DFT results

| Crystal | Symmetry | Case | Functional | Remark | Result |
|---|---|---|---|---|---|
| 4H-silicon carbide | P6_3mc | Sc_Si–Cl_C center, 4H polytype, charge +2, on the C site with 4 Si at 1.89 Å and the Si site with 4 C at 1.88 to 1.89 Å, atom: Cl with 3 Si at 2.28 Å and 1 Sc at 2.49 Å, part of the defect | DFT (r2SCAN) | - | net Bader charge on Cl in the ground state -0.90 e |
| bare Cu(110) | - | Cl atom (bonded to 2 Cu of the surface) of the adsorbed product of the step MoCl5 → MoCl4* + Cl*, coverage 0.93 per nm² | r2SCAN on r2SCAN+rVV10 geometries | the product may have lower forms | Cl Bader charge (ground state) -0.54 e; Bader charge on Cl in the core-hole state, including the charge of the hole 0.01 e; number of electrons gained by the adsorbate on core-hole formation from Bader analysis, which overestimates the charge transfer 0.57 |
| α-cristobalite SiO2(101) with 4.9 single silanols per nm² | - | Cl atom (in Cl2Hf; bonded to Hf; accepting an H bond from O; one of 2 alike) of the adsorbed product of the step O-HfCl3* + H → O-HfCl2* + HCl (earlier: HfCl4 binds at O-H and loses Cl as HCl), coverage 0.61 per nm² | r2SCAN on r2SCAN+rVV10 geometries | the product may have lower forms | Cl Bader charge (ground state) -0.68 e; Bader charge on Cl in the core-hole state, including the charge of the hole 0.05 e; number of electrons gained by the adsorbate on core-hole formation from Bader analysis, which overestimates the charge transfer 0.17 |
| one additional Cl atom incorporated in an amorphous W4N matrix | - | in one cell, at the most stable site, with nearby atoms W 2.39, W 2.43, W 2.53, W 2.54, W 2.55, W 2.61, W 2.95 Å away | DFT (r2SCAN) | a most stable site has a host atom moved to another place, and a lower one may have been missed; a learned potential made the glass | QTAIM charge on Cl -0.81 e; approximate partial molar volume of chlorine (per atom) 15.4 Å³; largest displacement magnitude among host atoms (on N) 2.83 Å |
| NiAl(110) (clean surface) | - | Cl atom (bonded to W, and to Al of the surface; Cl-W 2.72 Å, Cl-surface Al 2.27 Å) of intact adsorbed WOCl4, at a coverage of 1.08/nm² | r2SCAN on r2SCAN+rVV10 geometries | partly dissociated, with a bond stretched by over 18% | Cl Bader charge (ground state) -0.76 e; Bader charge on Cl in the core-hole state, including the charge of the hole -0.10 e; number of electrons gained by the adsorbate on core-hole formation from Bader analysis, which overestimates the charge transfer 0.54 |
| RhSi | Pnma | interstitial Cl, another low site, Cl takes a site of Si and pushes that atom out, Cl next to 6 Rh and 1 Si, host Si displaced off the lattice sites, 0.48 Å from the nearest ideal Si site | DFT (r2SCAN) | - | net Bader charge of chlorine -0.44 e; QTAIM atomic basin volume of Cl 14.6 Å³ |
| clean β-Si3N4(0001) slab | - | Cl atom (bonded to Ta, and to Si of the surface; Cl-Ta 2.45 Å, Cl-surface Si 2.24 Å; one of 2 alike) of intact adsorbed TaCl5, at a coverage of 0.67/nm² | r2SCAN on r2SCAN+rVV10 geometries | the surface is metastable, as it has a lower form; partly dissociated, with a bond stretched by over 18% | Cl Bader charge (ground state) -0.64 e; Bader charge on Cl in the core-hole state, including the charge of the hole -0.01 e; number of electrons gained by the adsorbate on core-hole formation from Bader analysis, which overestimates the charge transfer 0.29; highest minus lowest initial-state Cl 2p3/2 core-level shift (CLS) among like atoms 0.20 eV |
| pristine Mo(110) | - | Cl atom (bonded to W, and to 3 Mo of the surface; one of 2 alike) of intact adsorbed WCl5, at a coverage of 0.89/nm² | r2SCAN on r2SCAN+rVV10 geometries | at best metastable, as a reacted form is lower | Cl Bader charge (ground state) -0.62 e; Bader charge on Cl in the core-hole state, including the charge of the hole -0.10 e; number of electrons gained by the adsorbate on core-hole formation from Bader analysis, which overestimates the charge transfer 0.64 |
| hydroxylated anatase TiO2(001), with 4.7 terminal OH per nm² | - | Cl atom (bonded to Mo) of intact adsorbed MoO2Cl2, coverage 0.78 per nm² | r2SCAN on r2SCAN+rVV10 geometries | the real surface's full reconstruction is left out | Cl Bader charge (ground state) -0.45 e; Bader charge on Cl in the core-hole state, including the charge of the hole 0.14 e; number of electrons gained by the adsorbate on core-hole formation from Bader analysis, which overestimates the charge transfer 0.26 |
| Si(100)-(2×1):H with H–Si–Si–H dimers | - | Cl atom (in Cl2Sb; bonded to Sb; one of 2 alike) of the adsorbed product of the step Si-H* + SbCl3 → Si-SbCl2* + HCl, at a coverage of 0.85/nm² | r2SCAN on r2SCAN+rVV10 geometries | the product may have lower forms; less sure, as electrons probably drifted into a level that the hole pulls down | Bader charge on Cl in the core-hole state, including the charge of the hole 0.06 e; number of electrons gained by the adsorbate on core-hole formation from Bader analysis, which overestimates the charge transfer 0.32 |
| a-InGaZnO4 (6.9 OH/nm²) | - | Cl atom (in Cl2Zr; bonded to Zr) of the adsorbed product of the step O-H* + O-ZrCl3* → (O)2ZrCl2* + HCl (earlier: ZrCl4 binds at O-H and loses Cl as HCl), at a coverage of 0.86/nm² | r2SCAN on r2SCAN+rVV10 geometries | one small patch, and a learned potential made the glass; the surface is metastable, as it has a lower form; the product may have lower forms | Cl Bader charge (ground state) -0.66 e; Bader charge on Cl in the core-hole state, including the charge of the hole 0.08 e; number of electrons gained by the adsorbate on core-hole formation from Bader analysis, which overestimates the charge transfer 0.27 |
| bare Al(111) | - | Cl atom (in AlCl2; bonded to Al) of the adsorbed product of the step AlCl3 → AlCl2* + Cl*, coverage 0.91 per nm² | r2SCAN on r2SCAN+rVV10 geometries | the product may have lower forms | Cl Bader charge (ground state) -0.80 e; Bader charge on Cl in the core-hole state, including the charge of the hole -0.07 e; number of electrons gained by the adsorbate on core-hole formation from Bader analysis, which overestimates the charge transfer 0.91 |
| pristine Rh(111) | - | Cl atom (bonded to W, and to 2 Rh of the surface; one of 2 alike) of intact adsorbed WCl5, at a coverage of 1.01/nm² | r2SCAN on r2SCAN+rVV10 geometries | includes a rearrangement of the slab; may be in another magnetic state; at best metastable, as a reacted form is lower | Cl Bader charge (ground state) -0.46 e; Bader charge on Cl in the core-hole state, including the charge of the hole -0.02 e; number of electrons gained by the adsorbate on core-hole formation from Bader analysis, which overestimates the charge transfer 0.72 |
| hydroxylated α-Al2O3(1-102) (4.1 terminal OH/nm², 4.1 bridging OH/nm²) | - | Cl atom (bonded to Al of the surface; accepting an H bond from O) of reacted HCl (split into Cl (on Al) and H (on O)), at a coverage of 0.82/nm² | r2SCAN on r2SCAN+rVV10 geometries | other products may be lower | Cl Bader charge (ground state) -0.82 e; Bader charge on Cl in the core-hole state, including the charge of the hole 0.01 e; number of electrons gained by the adsorbate on core-hole formation from Bader analysis, which overestimates the charge transfer 0.17 |
| zinc-blende CdTe | F-43m | As on Te's site next to Cl on Te's site, charge 0, atom: Cl with 3 Cd at 2.76 to 2.80 Å, part of the defect | DFT (r2SCAN) | - | net Bader charge on Cl in the ground state -0.69 e |
| a-HfO2 (6.7 OH/nm²) | - | Cl atom (bonded to Ga; accepting an H bond from O; one of 2 alike) of intact adsorbed GaCl3, at a coverage of 0.84/nm² | r2SCAN on r2SCAN+rVV10 geometries | one small patch, and a learned potential made the glass; a bond of the surface opens | Cl Bader charge (ground state) -0.60 e; Bader charge on Cl in the core-hole state, including the charge of the hole 0.10 e; number of electrons gained by the adsorbate on core-hole formation from Bader analysis, which overestimates the charge transfer 0.16 |
| GaN(10-10) (clean surface) | - | Cl atom (bonded to Si; Cl-Si 2.09 Å; one of 2 alike) of intact adsorbed Si2Cl6, at a coverage of 1.01/nm² | r2SCAN on r2SCAN+rVV10 geometries | partly dissociated, with a bond stretched by over 18%; at best metastable, as a reacted form is lower | Cl Bader charge (ground state) -0.72 e; Bader charge on Cl in the core-hole state, including the charge of the hole -0.01 e; number of electrons gained by the adsorbate on core-hole formation from Bader analysis, which overestimates the charge transfer 0.20 |
| Ti2AlN | P63/mmc | Cl trapped at a vacancy of Al, Cl next to 3 Ti | DFT (r2SCAN) | - | net Bader charge of chlorine -0.97 e; QTAIM atomic basin volume of Cl 20.0 Å³ |
| clean C54-TiSi2(001) slab | - | Cl atom (bonded to Ti of the surface; Cl-surface Ti 2.31 Å; one of 2 alike) of reacted GeCl4 (split into Ge (on Si) and 4 × Cl (on Ti)), at a coverage of 0.64/nm² | r2SCAN on r2SCAN+rVV10 geometries | the thin slab distorts; the surface is metastable, as it has a lower form; other products may be lower | Cl Bader charge (ground state) -0.61 e; Bader charge on Cl in the core-hole state, including the charge of the hole -0.03 e; number of electrons gained by the adsorbate on core-hole formation from Bader analysis, which overestimates the charge transfer 0.62 |
| bare θ-TaN(0001), ending in Ta | - | Cl atom (in Cl2Mo; bonded to Mo) of reacted MoCl5 (split into Cl2Mo (on Ta) and 3 × Cl (on Ta)), at a coverage of 1.12/nm² | r2SCAN on r2SCAN+rVV10 geometries | the surface is metastable, as it has a lower form; other products may be lower | Cl Bader charge (ground state) -0.60 e; Bader charge on Cl in the core-hole state, including the charge of the hole -0.01 e; number of electrons gained by the adsorbate on core-hole formation from Bader analysis, which overestimates the charge transfer 0.88 |
| adsorbate-free wurtzite-type ZnO(10-10) | - | Cl atom (in Cl3Si; bonded to Si; Cl-Si 2.07 Å; one of 2 alike) of the adsorbed product of the step Si2Cl6 → SiCl3* + SiCl3* (SiCl3 = trichlorosilyl), at a coverage of 0.75/nm² | r2SCAN on r2SCAN+rVV10 geometries | the product may have lower forms | Cl Bader charge (ground state) -0.74 e; Bader charge on Cl in the core-hole state, including the charge of the hole 0.00 e; number of electrons gained by the adsorbate on core-hole formation from Bader analysis, which overestimates the charge transfer 0.25 |
| bare Ge(100), with buckled dimers (p(2×2)) | - | Cl atom (bonded to Si; Cl-Si 2.23 Å) of intact adsorbed Si2Cl6, coverage 0.78 per nm² | r2SCAN on r2SCAN+rVV10 geometries | at best metastable, as a reacted form is lower | Cl Bader charge (ground state) -0.76 e; Bader charge on Cl in the core-hole state, including the charge of the hole -0.06 e; number of electrons gained by the adsorbate on core-hole formation from Bader analysis, which overestimates the charge transfer 0.32 |